Simulation summary

[HSE06] all-amorphous SiO2-on-InGaZnO4 stack, In atom (bonded to 4 O at 2.03 to 2.49 Å and 1 N at 2.09 Å; bonded to the added N; at the interface) at an O vacancy with added N (charge -1; 0.9 Å into the amorphous InGaZnO4 from the interface) in a stack (remark: one small model of the interface): IAO partial charge on In in the ground state = 1.22 e